First-principles data

crystal; symmetry; method; E_f [eV atom⁻¹]; experimental value
HgWO4 (mercury(II) tungstate); #88; r2SCAN+rVV10; -1.69; HgWO4 (C2/c): formation enthalpy = -937 kJ/mol (298 K)